CrMnP2 (space group P-3m1) by DFT-PBE -> net spin moment 0.34 μ_B/atom
β-Fe2PO5, external pressure of 10 GPa by DFT-r2SCAN -> net spin moment 0.00 μ_B/atom
EuSrO2 (space group P2/m) by HSEsol -> net spin moment 1.75 μ_B/atom
LuVCd (space group I4mm) by AM05 (remark: not the ground state) -> net spin moment 1.11 μ_B/atom
Co4GeSi (space group C2/m), keeping the Pt4GeSi lattice by DFT-r2SCAN -> net spin moment 0.88 μ_B/atom
CuZn5O6 (space group P3m1), shear strain of +2.25% between the [11-20] and [0001] directions by WC -> net spin moment 0.00 μ_B/atom
CsMn2P2 (space group I4/mmm), (001) plane strained biaxially by -0.8% by DFT (LDA) -> net spin moment 0.71 μ_B/atom
Li3MoF6 (space group Fm-3m), external pressure of 15 GPa by WC -> net spin moment 0.30 μ_B/atom
FeCo3S8 (space group R-3), +2% (0001) biaxial strain, out-of-plane dimension fixed by DFT (LDA) -> net spin moment 0.25 μ_B/atom
iron(II) telluride (FeTe) (space group Cmcm) by DFT-PBE -> net spin moment 0.00 μ_B/atom
MnCo3PtNi3 (space group P-4m2) by TPSS -> net spin moment 1.25 μ_B/atom
molybdenum iron boride (Mo2FeB2) (space group P4/mbm), +2% strain applied along the [100] axis by SCAN -> net spin moment 0.46 μ_B/atom